{"formula": "hydrogen interstitial (H_i) in amorphous In-Ge oxide with In:Ge = 5:1", "case": "structure 4, 155 atoms per cell", "xc": "r2SCAN meta-GGA", "remark": "a learned potential made the glass; the activation energy is too high, to judge by measurements on In-Ga-Zn oxides", "long-range migration barrier from the deepest site (charge +1) [eV]": 1.16}